Computed values

Formula  Space group  Case  Theory  Remark  Result
Ru3Cu  Pmmm  -  DFT (PBEsol)  -  Poisson's ratio (Hill average) 0.281; longitudinal speed of sound in a polycrystal 6.514 km/s; transverse speed of sound in a polycrystal 3.598 km/s; elastic Debye temperature 508.5 K
Ru3Ni2Al5  No. 10  -  HSE06 hybrid DFT  -  calculated band gap 0.00 eV
Ti3Cu  No. 225  -  r2SCAN meta-GGA  doubtful: the cells may be in different spin or electronic states, so their differences needn't come from the stated change  formation energy 0.06 eV per atom
RuRh  No. 51  -  BEEF-vdW  -  volume 14.1 Å³ per atom
Nb3MoS8  No. 160  -  r²SCAN+D3(BJ)  -  lowest optical phonon at the zone centre (negative if imaginary) 73.07 cm⁻¹
Ti3Ir2In3  P-62m  -  DFT (PBEsol)  -  bulk modulus 153 GPa
anti-rutile dititanium nitride  -  -3% biaxial strain parallel to (110), zero out-of-plane strain  DFT-LDA  -  density of states within about 0.2 eV of the Fermi level 0.452 states/eV per atom; energy relative to the unstrained cell 43.83 meV/atom; mean in-plane stress, positive in tension -21.02 GPa
In2Al4P3Bi3  P3m1  on the lattice of In2Al4P3Sb3  r2SCAN meta-GGA  -  mean distance to the nearest neighbour 2.493 Å; mean distance from the Bi site to its 4 nearest neighbours 2.708 Å
SnSiO3  No. 148  -  PET-OMat-S (machine-learned potential)  -  volume 14.0 Å³ per atom
Ti3Co2PtGe3  No. 155  -  PET-OMat-S (machine-learned potential)  -  bulk modulus 160 GPa
BaPd2Cu3  No. 191  -  DFT (PBEsol)  -  resistivity at 300 K 10.8 μΩ cm
Cr2GaB  No. 194  -  DFT (PBEsol)  without LO-TO splitting  highest zone-center phonon frequency 725 cm⁻¹
chalcopyrite silver aluminum selenide  -  uniaxial strain ∥ [001]: +2%, transverse dimensions constant  DFT (PBEsol)  -  energy relative to the unstrained cell 2.158 meV/atom; uniaxial stress, positive in tension 1.428 GPa
Pb2SnSSe2  No. 164  -1% isotropic strain within the (10-10) plane  r2SCAN meta-GGA  -  energy relative to the unstrained cell 1.577 meV/atom; mean in-plane stress, positive in tension -0.916 GPa
BiInF4  C2/c  -  r²SCAN+SOC  -  volume 19.5 Å³ per atom
In2P2S2Te5Se  P1  +1% uniaxial strain along [010], other dimensions held  DD-RSH-CAM  -  calculated smallest direct gap 1.569 eV
ScY2AlN4  No. 166  -  PET-MAD-S 1.6 (machine-learned potential)  -  shear modulus (Hill average) 110.9 GPa; Young's modulus (Hill average) 274.8 GPa; elastic constant C11 321.5 GPa; elastic constant C12 116.9 GPa; elastic constant C13 79.13 GPa; elastic constant C33 386.1 GPa
V2C  P-31m  -  SOGGA11  -  density of states within about 0.2 eV of the Fermi level 0.594 states/eV per atom; shear modulus (Hill average) 118.8 GPa; Young's modulus (Hill average) 302.2 GPa; elastic constant C11 380.8 GPa; elastic constant C12 158.0 GPa; elastic constant C13 126.2 GPa
ZrSnSe2Te2  P3m1  -  rVV10  -  formation energy -0.61 eV per atom
KSeO2F  P21/m  -  HSE06 hybrid DFT  -  calculated smallest direct gap 5.213 eV
BaAsO3  Fm-3m  -  HSE06 hybrid DFT  -  volume 12.9 Å³ per atom
Sr2ScAgO4  No. 123  in the Ba2ScAgO4 lattice  DFT-LDA  -  calculated band gap 2.08 eV
PtAu3  No. 12  -  HISS  without LO-TO splitting  highest zone-center phonon frequency 162 cm⁻¹
silver indium telluride  No. 122  -  r2SCAN meta-GGA  -  shear modulus (Hill average) 14.31 GPa; Young's modulus (Hill average) 38.73 GPa; elastic constant C11 56.52 GPa; elastic constant C12 38.91 GPa; elastic constant C13 37.98 GPa